First-principles data

Task: estimate the r2SCAN result for cleavage along the (110) plane of TiSi2 (No. 70) (C54-type structure, setting with b < a < c, cleavage between layers 0.72 Å apart, Si termination on both faces).
Answer: density of broken bonds 54.3 per nm² and longitudinal elastic stiffness along the plane's normal 311 GPa

Task: estimate the r2SCAN result for cleavage on the (001) plane of NiSi (Pnma) (MnP-type structure, axes b < a < c, cut between atomic planes 0.93 Å apart, with Si outermost on both sides).
Answer: density of broken bonds 46.8 per nm² and longitudinal elastic stiffness along the plane's normal 257 GPa

Q: What does r2SCAN give for cleavage along the (110) plane of ScAl3 (No. 221) (L12 structure, cut between atomic planes 1.44 Å apart, with Al and Sc outermost on one side and Al on the other)?
A: The density of broken bonds is 50.9 per nm² and the longitudinal elastic stiffness along the plane's normal is 209 GPa.

Task: estimate the r2SCAN result for cleavage along the (311) plane of Cu (No. 225) (fracture between adjacent planes of atoms initially 1.08 Å apart).
Answer: density of broken bonds 66.1 per nm² and longitudinal elastic stiffness along the plane's normal 241 GPa

Q: What does r2SCAN give for cleavage on the (100) plane of Pt (Fm-3m) (cut between atomic planes 1.97 Å apart) (remark: a lower, probably false magnetic state was set aside)?
A: The density of broken bonds is 51.5 per nm² and the longitudinal elastic stiffness along the plane's normal is 328 GPa.

Task: estimate the r2SCAN result for cleavage along the (110) plane of ZnSe (No. 216) (zinc and selenium in the top layer of each fracture surface, split between planes spaced 2.00 Å apart).
Answer: density of broken bonds 8.8 per nm² and longitudinal elastic stiffness along the plane's normal 113 GPa

Q: What does r2SCAN give for cleavage along the (11-22) plane of TaN (No. 187) (WC structure, interlayer spacing of 1.03 Å at the cut, mixed Ta/N termination on both faces)?
A: The density of broken bonds is 28.7 per nm² and the longitudinal elastic stiffness along the plane's normal is 715 GPa.

Q: What does r2SCAN give for cleavage along the (310) plane of AlRu (No. 221) (ruthenium and aluminum in the top layer of each fracture surface, split between planes spaced 0.94 Å apart)?
A: The density of broken bonds is 71.2 per nm² and the longitudinal elastic stiffness along the plane's normal is 360 GPa.